Calculated properties

Crystal  Symmetry  System  Functional  Result  experiment
AgCuIn2S4  I-42m, tetragonal  -  GW (G₀W₀@r2SCAN)  theoretical band gap Eg 0.93 eV  -
lithium (Li)  Im-3m, cubic  -  DFT-PBEsol  longitudinal acoustic velocity (vL) 5.87 km s⁻¹; speed of sound (shear) 2.80 km s⁻¹; Debye characteristic temperature 303 K  longitudinal speed of sound = 6.033 km/s, transverse speed of sound = 2820 m/s, or 2.82 km/s (β (bcc, A2)), Debye temperature = 344 K (calorimetric, limit T to 0 K)
HgMnBr3  C2/m  -  r2SCAN with spin–orbit coupling  Mn orbital magnetic moment (spin quantization axis along [−0.48 1 0.13]) 0.013 μB; Mn orbital magnetic moment (spin quantization axis along [0.25 1 −0.84]) 0.013 μB  -
AsBaMgPSr  Cmc21, orthorhombic  -  HSE06 with spin–orbit coupling  thermoelectric power of the undoped crystal parallel to the c axis at 900 K 2 uV/K  -
AuCs2PS4  Pbcm, orthorhombic  197Au Mössbauer spectroscopy  r2SCAN+rVV10  quadrupolar splitting for Au -5.85 mm/s; main component Vzz of the EFG tensor at Au -55.2 ×10²¹ V/m²; Au quadrupolar asymmetry parameter ηQ 0.01  -
C4Ti3V  Cmmm, orthorhombic  -  DFT (r2SCAN)  Ti a-axis RMS displacement at 298 K 0.051 angstrom; b-axis RMS displacement of Ti at 298 K 0.051 angstrom; rms displacement of Ti along c at 298 K 0.050 angstrom; V a-axis RMS displacement at 298 K 0.059 angstrom; b-axis RMS displacement of V at 298 K 0.058 angstrom; rms displacement of V along c at 298 K 0.065 angstrom  -
Cu2CdGeTeSe3  Cm  F on Se's site, site 2a at 0.89 0 0.75  hybrid DFT (HSE06)  ε(−1/+1) − Ev 0.59 eV; Ec − ε(−1/+1) 0.21 eV  -
RbGaCr2O8  C2/m  at 300 K  DFT (r2SCAN)  lattice contribution to the thermal conductivity 1.4 W m⁻¹ K⁻¹; κL (isotopically pure) 1.4 W m⁻¹ K⁻¹; lattice thermal conductivity at a grain size of 100 nm 1.3 W m⁻¹ K⁻¹; thermal diffusivity due to phonons 0.73 mm²/s; heat-capacity-weighted anharmonic linewidth (% of frequency) 3.6  -